## interstitial H in amorphous InGaZnO4 of low density (5.24 g/cm³), mean over O sites bonded to 2 Ga + 2 Zn
r²SCAN results
remark: a learned potential made the glass; not checked against measurements
energy relative to the average O site (charge +1): 0.15 eV